| Compound | Space group | Case | Method | Remark | Result |
|---|---|---|---|---|---|
| Zr2Ni2Pd | P4/mbm | - | r2SCAN | - | formation energy -0.56 eV atom⁻¹ |
| LuMn6AlGe5 | P-6m2 | - | r2SCAN | - | net magnetic moment μ 0.00 μB per atom |
| Mg2SnSe4 | Pnma | - | r2SCAN | - | phonon thermal conductivity κ_ph in the direction where it is highest, from the Boltzmann equation with r2SCAN at room temperature 2.39 W/(m·K) |
| CdZrN2 | P3m1 | - | G₀W₀@r2SCAN (with r2SCAN's spin-orbit coupling added) | - | calculated minimum direct band gap (G0W0+SOC) 2.18 eV; smallest vertical gap minus band gap by single-shot GW including spin-orbit effects 0.00 eV |
| Sr2Si5N8 | Pmn21 | - | an optimally tuned hybrid (PBE-based, with a spin-orbit correction) | - | calculated energy difference ΔE_g between the smallest direct and fundamental band gaps using the optimally tuned (OT) hybrid 0.05 eV |
| In2TeSe4 | I4/m | (101)-oriented surface | r2SCAN+rVV10 | - | surface energy σ 0.46 J/m^2 |
| RbDyO2 | R-3m | - | HSE06 | 4f levels left out | calculated bandgap 5.07 eV |
| La3YO6 | R-3 | - | HSE06 | - | calculated bandgap 5.38 eV |